Simulation summary

| Crystal | Space group | Case | Method | Remark | Calculated energy gap between occupied and unoccupied states [eV] |
|---|---|---|---|---|---|
| tetragonal Hg₄CdTe₅ | I4̄ | - | r2SCAN+rVV10 | - | 0.000 |
| SbSe₂ | - | Sn on the Sb site (SnSb) in a sheet, sublattice concentration 1/12 | HSE06 hybrid DFT | doubtful: the step to a band edge, which was taken from another method's bands, may not hold here | 0.000 |
| rhombohedral magnesium cyanamide (MgCN₂) | R3̄m | Sb on the C site (SbC), sublattice concentration 1/8 | r2SCAN meta-GGA | - | 0.715 |
| orthorhombic Nb₇TaP₈ | Amm2 | neutral Ta-on-Nb antisite defect (TaNb) (site 2 of 5), 32-atom host supercell | r2SCAN meta-GGA | - | 0.000 |